PET-OMat-S (machine-learned potential) run on orthorhombic IrCu in Fddd finished: shear modulus (Hill average) = 84.50 GPa, Young's modulus (Hill average) = 226.2 GPa, elastic constant C11 = 297.7 GPa, elastic constant C12 = 181.2 GPa, elastic constant C13 = 202.0 GPa, elastic constant C33 = 344.3 GPa
PBEsol run on Zn5SSe4 in I-4 finished: mean electron mass = 0.11 electron masses
PET-OMAD-S (machine-learned potential) run on trigonal RbScHgBr6 in P312 finished: volume = 35.9 Å³ per atom
LDA run on monoclinic Y4CoPd in C2/c finished: calculated band gap = 0.00 eV
HISS run on (001)-oriented monoclinic Co2Pt2Ni5 surface in C2/m, 10.8 Å film finished: net moment = 1.11 μB per atom
HSE06 run on monoclinic FeAsO4 in C2, point defect As_Fe⁰, 24-atom cell, from the pure elements (remark: doubtful: it includes the strain energy of another functional's geometry) finished: defect formation energy = 2.76 eV
AM05 run on Sc5Sn2Sb in I4/mcm, neutral Sc vacancy (11-fold site), 32-atom cell (remark: doubtful: the average over energy may be far from the value at the Fermi level itself, and can even change the other way) finished: density of states within about 0.4 eV of the Fermi level = 1.129 states/eV per atom
r2SCAN run on (100)-oriented tetragonal V2CoNi2Si4 surface in I4mm, 7.5 Å film (remark: doubtful) finished: work function = 4.30 eV